Simulation summary

| Formula | Space group | Method | Energy difference ΔE with respect to the P4̄m2 ordered configuration [meV atom⁻¹] |
|---|---|---|---|
| Cd2SeS | Ima2 | DFT-PBE | 0.976 |
| SnGe₃ | I4̄2d, No. 122 | GFN1-xTB (tight binding) | -21.07 |
| AlGaAs₂ | F4̄3m, No. 216 | GFN1-xTB (tight binding) | 5.024 |